Simulation summary

self-trapped holes (a peroxide at charge +2) in amorphous In-Ga-Zn oxide (In:Ga:Zn = 1:2:1), charge +2, as a peroxide ion, with O bonded to Ga at 1.86 Å, In at 2.19 Å, and O bonded to Ga at 1.90 Å, In at 2.40 Å by r2SCAN (remark: a learned potential made the glass) => interatomic distance in the O–O bond 1.467 Å, harmonic wavenumber of the highest localised defect vibration (host immobilised) 902 cm-1, mean Bader charge on those oxygen atoms -0.69 e
an interstitial O2 molecule in amorphous InGaZnO4 (cooled at 3 K/ps), charge 0, as a triplet O2 molecule, with O bonded to no metal, and O bonded to no metal by r2SCAN (remark: a learned potential made the glass) => interatomic distance in the O–O bond 1.210 Å, harmonic wavenumber of the highest localised defect vibration (host immobilised) 1537 cm-1, mean Bader charge on those oxygen atoms -0.06 e
O_i defect in amorphous In-Ga-Zn oxide, cation ratio In:Ga:Zn = 3:1:1, charge 0, as a peroxide ion, with O bonded to Zn at 2.00 Å, In at 2.19 Å, In at 2.21 Å, and O bonded to In at 2.33 Å, In at 2.42 Å, Zn at 2.50 Å, In at 2.55 Å by r2SCAN (remark: a learned potential made the glass) => interatomic distance in the O–O bond 1.521 Å, harmonic wavenumber of the highest localised defect vibration (host immobilised) 827 cm-1, mean Bader charge on those oxygen atoms -0.73 e